First-principles data

crystal, symmetry, method, remark, result, observed
trigonal Mg7Nb18O36, No. 164, DFT-r2SCAN, -, mean surface energy of the equilibrium shape 0.74 J/m²; share of the equilibrium shape on its main form of face 64 %; flatness of the equilibrium shape 4.13; elongation of the equilibrium shape 1; sphericity of the equilibrium shape 0.68; formation energy of a 5 nm particle -2.562 eV per atom, -
BC8 tin, -, r²SCAN+rVV10, with most of the surface rearranged, mean surface energy of the equilibrium shape 0.62 J/m²; share of the equilibrium shape on its main form of face 50 %; flatness of the equilibrium shape 1; elongation of the equilibrium shape 1; sphericity of the equilibrium shape 0.97; formation energy of a 5 nm particle 0.228 eV per atom, Sn (I41/amd): mean surface energy = 0.68 J/m² (at the melting point)
monoclinic KSc2W6Si6N18, No. 12, DFT-r2SCAN, -, mean surface energy of the equilibrium shape 0.31 J/m²; share of the equilibrium shape on its main form of face 91 %, -
trigonal Na2Sc3Mg3B10, No. 156, r²SCAN+rVV10, -, mean surface energy of the equilibrium shape 0.98 J/m²; share of the equilibrium shape on its main form of face 63 %; flatness of the equilibrium shape 4.01; elongation of the equilibrium shape 1; sphericity of the equilibrium shape 0.69; formation energy of a 5 nm particle -0.356 eV per atom, -
orthorhombic Ir8Pd3Hg3CdGa3Al6, No. 25, DFT-r2SCAN, -, mean surface energy of the equilibrium shape 0.72 J/m²; share of the equilibrium shape on its main form of face 67 %; flatness of the equilibrium shape 3.94; elongation of the equilibrium shape 1.01; sphericity of the equilibrium shape 0.66; formation energy of a 5 nm particle -0.573 eV per atom, -
rhombohedral Ac3MgIr, No. 160, r²SCAN+rVV10, -, mean surface energy of the equilibrium shape 0.81 J/m²; share of the equilibrium shape on its main form of face 48 %; flatness of the equilibrium shape 1; elongation of the equilibrium shape 1.03; sphericity of the equilibrium shape 0.94; formation energy of a 5 nm particle -0.157 eV per atom, -
rhombohedral silica, No. 148, DFT-r2SCAN, with most of the surface rearranged, mean surface energy of the equilibrium shape 0.95 J/m²; share of the equilibrium shape on its main form of face 56 %; flatness of the equilibrium shape 1; elongation of the equilibrium shape 1.22; sphericity of the equilibrium shape 0.90; formation energy of a 5 nm particle -2.872 eV per atom, SiO2 (phase not stated): mean surface energy = 0.3 J/m²
orthorhombic SrPtO3, No. 62, DFT-r2SCAN, -, mean surface energy of the equilibrium shape 0.77 J/m²; share of the equilibrium shape on its main form of face 61 %; flatness of the equilibrium shape 1.2; elongation of the equilibrium shape 2.9; sphericity of the equilibrium shape 0.79; formation energy of a 5 nm particle -1.607 eV per atom, -